DFT results

Se in C2221, uniaxial strain ∥ [010]: -2%
functional: LDA
remark: doubtful: it relaxed to a cell whose proportions differ from the given one's by over 8%
harmonic mean of the directional hole effective masses: 0.538 mₑ
E_strained − E_unstrained: 0.543 meV/atom
uniaxial stress (+ tensile, − compressive): -0.424 GPa
expt.: unstrained Se (trigonal, P3121): hole mass = 1.4 m_e (density-of-states)